Formula & Space group & Method & Result \\
\hline
Li4MnVW2O12 & P1 & r²SCAN+U shifted to the HSE06 gap & refractive index at 589 nm at 19° to the c axis 2.27; refractive index at 589 nm for light polarized at 34° to b 2.37; n (λ = 589 nm, E at 31° to a) 2.40 \\
TiNbF6 & I4/mmm & r²SCAN+U shifted to the HSE06 gap & ordinary refractive index at 589 nm 3.23; refractive index n in the crystallographic c direction at λ = 589 nm 4.39 \\
NbON & P21/m & r²SCAN shifted to the HSE06 gap & refractive index at 589 nm at 43° to the c axis 2.98; real part of the refractive index for E ∥ b at 589 nm 3.12; n (λ = 589 nm, E at 27° to a) 3.36 \\
potassium palladium hydride (K3PdH3) & P42/mnm, No. 136 & r²SCAN shifted to the HSE06 gap & ordinary refractive index at 589 nm 2.10; refractive index n in the crystallographic c direction at λ = 589 nm 2.25 \\
TlInP2S6 & P-1, No. 2 & r²SCAN+rVV10 shifted to the HSE06 gap & refractive index at 589 nm for light polarized at 23° to b 2.47; n (λ = 589 nm, E at 11° to a) 2.72; refractive index at 589 nm at 30° to the c axis 2.80 \\
LaCdSbO & P4/nmm, No. 129 & r²SCAN shifted to the HSE06 gap & ordinary refractive index at 589 nm 3.97; refractive index n in the crystallographic c direction at λ = 589 nm 3.77 \\
C12H8Br2N2O2Ru & Pc, No. 7 & r²SCAN+rVV10 shifted to the HSE06 gap & refractive index at 589 nm at 4° to the c axis 1.90; refractive index at 589 nm nearly normal to the bc plane 2.01; real part of the refractive index for E ∥ b at 589 nm 2.06 \\
ScPO4 & Cmcm & r²SCAN shifted to the HSE06 gap & index of refraction along a at a wavelength of 589 nm 1.71; real part of the refractive index for E ∥ b at 589 nm 1.80; refractive index n in the crystallographic c direction at λ = 589 nm 1.76 \\
KBiSe2 & R-3m & r²SCAN+rVV10 shifted to the HSE06 gap & ordinary refractive index at 589 nm 3.70; refractive index n in the crystallographic c direction at λ = 589 nm 3.14 \\
cesium sodium zirconium iodide (Cs2NaZrI6) & C2/m, No. 12 & r²SCAN+rVV10 shifted to the HSE06 gap & n (λ = 589 nm, E at 22° to a) 1.88; refractive index at 589 nm at 14° to the c axis 1.96; real part of the refractive index for E ∥ b at 589 nm 1.99 \\
Ag3ClF4 & Cc, No. 9 & r²SCAN shifted to the HSE06 gap & real part of the refractive index for E ∥ b at 589 nm 0.74; n (λ = 589 nm, E at 10° to a) 0.79; refractive index at 589 nm at 32° to the c axis 1.83 \\
Be2(BO3)I & R-3c, No. 167 & r²SCAN shifted to the HSE06 gap & ordinary refractive index at 589 nm 1.75; refractive index n in the crystallographic c direction at λ = 589 nm 1.91 \\
CaAs2S4 & P1, No. 1 & r²SCAN+rVV10 shifted to the HSE06 gap & refractive index at 589 nm for light polarized at 15° to b 2.74; n (λ = 589 nm, E nearly ⊥ ab) 3.22; n (λ = 589 nm, E at 14° to a) 3.69 \\
SrCaCdO2Cl2 & Cm, No. 8 & r²SCAN shifted to the HSE06 gap & refractive index at 589 nm at 43° to the c axis 1.82; real part of the refractive index for E ∥ b at 589 nm 1.83; n (λ = 589 nm, E at 12° to a) 1.85 \\
ScP3O9 & Cc, No. 9 & r²SCAN shifted to the HSE06 gap & real part of the refractive index for E ∥ b at 589 nm 1.59; refractive index at 589 nm at 56° to the c axis 1.60; n (λ = 589 nm, E at 19° to a) 1.61 \\
(NH4)2ReI6 & P4/mnc, No. 128 & r²SCAN+rVV10 shifted to the HSE06 gap & ordinary refractive index at 589 nm 2.63; refractive index n in the crystallographic c direction at λ = 589 nm 2.49 \\